Computed values

Compound; Symmetry; Case; Method; Remark; A_iso(¹²⁵Te) [MHz]; Anisotropic ¹²⁵Te hyperfine constant b (A∥ = a + 2b) [MHz]
diamond cubic Si; Fd-3m; Au on Si's site next to Te on Si's site, charge +1, spin 1, about C3v symmetry, nucleus: Te with 3 Si at 2.57 Å and 1 Au at 2.74 Å, part of the defect, 2.74 Å from the atom with the most spin; PBEsol on HSE06 geometries; "the ground state is unsure; the isotropic part lacks core polarization; in a test radical the isotropic part was over 25% off the all-electron value"; 46.9; 3.77